Computed values

Task: estimate the transition-state theory on HSE06-D3(BJ)//r²SCAN+rVV10 result for the reaction [C5H7O2]* + Ru(chd)(CO)3 → [C5H7O2]Ru(chd)(CO)2* + CO (Ru(chd)(CO)3 = tricarbonyl(1,3-cyclohexadiene)ruthenium) at a full inhibitor layer of acetylacetone (enol) (bound by Hacac + NH2* → C5H7O2* + NH3; 3.4 per nm²), less one molecule per cell, on amorphous Si3N4 with 4.3 NH2 and 4.3 NH per nm² (1.16 nm² cell, gas at 10 Pa) (remark: not checked against measurements; a lower path may exist; from a constrained structure, not a true saddle; its edge-sharing tetrahedra may be unusually reactive; one patch of a glass that a learned potential made; the separated products may be too high; the slab has a lower form; with estimated vibrations).
Answer: log10 of the net rate per site in s⁻¹, ignoring competing reactions (150 °C) -16.3, log10 of the net rate per site in s⁻¹, ignoring competing reactions (250 °C) -13.3 and log10 of the net rate per site in s⁻¹, ignoring competing reactions (350 °C) -11.3

Q: What does transition-state theory on HSE06-D3(BJ)//r²SCAN+rVV10 give for the reaction MeSH → SMe* + H* (by S-H scission, opening one of the surface's Si-O bonds; MeSH = methanethiol) on amorphous SiO2 film surface with an areal OH density of 4.1/nm² (lateral cell area 1.45 nm², under 10 Pa of gas) (remark: r2SCAN+rVV10 missed its lab check on sticking probabilities; a lower path may exist; one patch of a glass that a learned potential made; the product can fall back, so it assumes a further step that takes 1 s; the slab has a lower form; with estimated vibrations)?
A: The log10 of the net rate per site in s⁻¹, ignoring competing reactions (150 °C) is -13.9, the log10 of the net rate per site in s⁻¹, ignoring competing reactions (250 °C) is -13.8, the log10 of the net rate per site in s⁻¹, ignoring competing reactions (350 °C) is -13.6 and the log10 of the net rate per site in s⁻¹, ignoring competing reactions (450 °C) is -13.5.

Q: What does transition-state theory on rev-vdW-DF2//r²SCAN+rVV10 give for the reaction C4H10N* → C4H9* + HN* at a full inhibitor layer of butylamine (bound by BuNH2 → C4H10N* + ½ H2; 6.1 per nm²) on bare Cu(111) (1.48 nm² cell) (remark: r2SCAN+rVV10 missed its lab check on layers' densities and losses; the product can fall back, so it assumes a further step that takes 1 s; the products may lie far above their lowest places; with estimated vibrations)?
A: The log10 of the net rate per site in s⁻¹, ignoring competing reactions (150 °C) is -17.7, the log10 of the net rate per site in s⁻¹, ignoring competing reactions (250 °C) is -14.4, the log10 of the net rate per site in s⁻¹, ignoring competing reactions (350 °C) is -12.1 and the log10 of the net rate per site in s⁻¹, ignoring competing reactions (450 °C) is -10.4.

Task: estimate the transition-state theory on rev-vdW-DF2//r²SCAN+rVV10 result for the reaction [CH2O]* + Mo(cht)(CO)3 → [CH2O]Mo(cht)(CO)2* + CO (Mo(cht)(CO)3 = tricarbonyl(cycloheptatriene)molybdenum) at a full inhibitor layer of trimethoxy(propyl)silane (bound by Si(nPr)(OMe)3 → SiC5H13O2* + CH2O* + ½ H2; 2.0 per nm²) on bare W(110) surface (lateral cell area 1.48 nm², under 10 Pa of gas) (remark: not checked against measurements; from a constrained structure, not a true saddle; the constraint may raise the top; the separated products may be too high; with estimated vibrations).
Answer: log10 of the net rate per site in s⁻¹, ignoring competing reactions (150 °C) -22.7, log10 of the net rate per site in s⁻¹, ignoring competing reactions (250 °C) -19.3 and log10 of the net rate per site in s⁻¹, ignoring competing reactions (350 °C) -16.9

Task: estimate the transition-state theory on ωB97M-V//r²SCAN+rVV10 result for the reaction C2H5* + H2 → C2H6 + H* at a full inhibitor layer of iodoethane (bound by EtI + H* → C2H5* + HI; 4.5 per nm²) on amorphous Al2O3 film surface with an areal OH density of 7.2/nm² (lateral cell area 1.11 nm², under 10 Pa of gas) (remark: r2SCAN+rVV10 missed its lab check on layers' densities and losses; one patch of a glass that a learned potential made; the slab has a lower form; with estimated vibrations).
Answer: log10 of the net rate per site in s⁻¹, ignoring competing reactions (150 °C) -44.0, log10 of the net rate per site in s⁻¹, ignoring competing reactions (250 °C) -35.3, log10 of the net rate per site in s⁻¹, ignoring competing reactions (350 °C) -29.3 and log10 of the net rate per site in s⁻¹, ignoring competing reactions (450 °C) -25.0

Task: estimate the transition-state theory on rev-vdW-DF2//r²SCAN+rVV10 result for the reaction N-H* + Si2H6 → N-SiH2(SiH3)* + H2 on amorphous Si2N2O surface terminated with 1.7 NH2, 3.4 OH and 3.4 NH groups per nm² (lateral cell area 1.18 nm², under 10 Pa of gas) (remark: this method missed its lab check on sticking probabilities; its edge-sharing tetrahedra may be unusually reactive; one patch of a glass that a learned potential made; the slab has a lower form; with estimated vibrations).
Answer: log10 of the net rate per site in s⁻¹, ignoring competing reactions (150 °C) -13.3, log10 of the net rate per site in s⁻¹, ignoring competing reactions (250 °C) -10.9, log10 of the net rate per site in s⁻¹, ignoring competing reactions (350 °C) -9.2 and log10 of the net rate per site in s⁻¹, ignoring competing reactions (450 °C) -8.0

Task: estimate the transition-state theory on HSE06-D3(BJ)//r²SCAN+rVV10 result for the reaction Ru(EtCp)2 → Ru(EtCp)* + EtCp* (Ru(EtCp)2 = bis(ethylcyclopentadienyl)ruthenium) on amorphous TiO2 film surface with an areal OH density of 4.1/nm² (lateral cell area 1.46 nm², under 10 Pa of gas) (remark: r2SCAN+rVV10 missed its lab check on sticking probabilities; a higher saddle may lie on the way; one patch of a glass that a learned potential made; the product can fall back, so it assumes a further step that takes 1 s; the saddle covers only part of the step; the saddle may be that of another motion; with estimated vibrations).
Answer: log10 of the net rate per site in s⁻¹, ignoring competing reactions (150 °C) -28.3, log10 of the net rate per site in s⁻¹, ignoring competing reactions (250 °C) -21.2, log10 of the net rate per site in s⁻¹, ignoring competing reactions (350 °C) -19.6 and log10 of the net rate per site in s⁻¹, ignoring competing reactions (450 °C) -18.9

Task: estimate the transition-state theory on rev-vdW-DF2//r²SCAN+rVV10 result for the reaction O-H* + Ru(cymene)(chd) → O-Ru(chd)(cymene·H)* (Ru(cymene)(chd) = (1,3-cyclohexadiene)(p-cymene)ruthenium) on amorphous WO3 with 4.1 OH per nm² (a model of tungsten's native oxide) (1.46 nm² cell, gas at 10 Pa) (remark: this method missed its lab check on sticking probabilities; a lower path may exist; an electron probably moves on adsorption; one patch of a glass that a learned potential made; the adsorbed molecule is an ion; the product can fall back, so it assumes a further step that takes 1 s).
Answer: log10 of the net rate per site in s⁻¹, ignoring competing reactions (150 °C) -10.7, log10 of the net rate per site in s⁻¹, ignoring competing reactions (250 °C) -8.9, log10 of the net rate per site in s⁻¹, ignoring competing reactions (350 °C) -8.3 and log10 of the net rate per site in s⁻¹, ignoring competing reactions (450 °C) -9.2

Q: What does transition-state theory on r²SCAN+rVV10 give for the reaction PhNMe2 → C8H10N* + H* (by C-H scission, with the H going to the surface's N; PhNMe2 = N,N-dimethylaniline) on clean TiN (100) facet (lateral cell area 1.16 nm², under 10 Pa of gas) (remark: this method missed its lab check on sticking probabilities; the product can fall back, so it assumes a further step that takes 1 s; with estimated vibrations)?
A: The log10 of the net rate per site in s⁻¹, ignoring competing reactions (150 °C) is -13.4, the log10 of the net rate per site in s⁻¹, ignoring competing reactions (250 °C) is -12.3, the log10 of the net rate per site in s⁻¹, ignoring competing reactions (350 °C) is -12.7 and the log10 of the net rate per site in s⁻¹, ignoring competing reactions (450 °C) is -13.0.

Q: What does transition-state theory on r²SCAN+rVV10 give for the reaction MoCl5 → MoCl4* + Cl* on ruthenium (0001) with 100% of its fcc hollows filled by adsorbed H (lateral cell area 1.01 nm², under 10 Pa of gas) (remark: this method missed its lab check on sticking probabilities; another reaction may be faster; crowded by its periodic images; the adsorbed molecule is an ion; the product can fall back, so it assumes a further step that takes 1 s)?
A: The log10 of the net rate per site in s⁻¹, ignoring competing reactions (150 °C) is -0.3, the log10 of the net rate per site in s⁻¹, ignoring competing reactions (250 °C) is -2.7, the log10 of the net rate per site in s⁻¹, ignoring competing reactions (350 °C) is -4.3 and the log10 of the net rate per site in s⁻¹, ignoring competing reactions (450 °C) is -5.5.

Task: estimate the transition-state theory on r²SCAN+rVV10 result for the reaction [C6H5N]H* + Mo(NMe2)4 → [C6H5N]Mo(NMe2)3* + HNMe2 (Mo(NMe2)4 = tetrakis(dimethylamido)molybdenum) at a full inhibitor layer of aniline (bound by aniline → C6H6N* + ½ H2; 2.6 per nm²) on bare Mo(110) surface (lateral cell area 1.54 nm², under 10 Pa of gas) (remark: not checked against measurements; with estimated vibrations).
Answer: log10 of the net rate per site in s⁻¹, ignoring competing reactions (150 °C) -16.1, log10 of the net rate per site in s⁻¹, ignoring competing reactions (250 °C) -14.1 and log10 of the net rate per site in s⁻¹, ignoring competing reactions (350 °C) -12.7

Task: estimate the transition-state theory on r²SCAN+rVV10 result for the reaction C2H3O2* + H2O → AcOH + OH* at a full inhibitor layer of acetic acid (bound by AcOH + OH* → C2H3O2* + H2O; 3.9 per nm²) on amorphous Ta2O5 with 4.7 OH per nm² (1.27 nm² cell, gas at 10 Pa) (remark: this method missed its lab check on layers' densities and losses; includes a rearrangement of the surface; one patch of a glass that a learned potential made; the loss may only thin the layer; the reference surface relaxed to a lower form; the slab has a lower form).
Answer: log10 of the net rate per site in s⁻¹, ignoring competing reactions (150 °C) -2.3, log10 of the net rate per site in s⁻¹, ignoring competing reactions (250 °C) -0.8, log10 of the net rate per site in s⁻¹, ignoring competing reactions (350 °C) 0.1 and log10 of the net rate per site in s⁻¹, ignoring competing reactions (450 °C) 0.8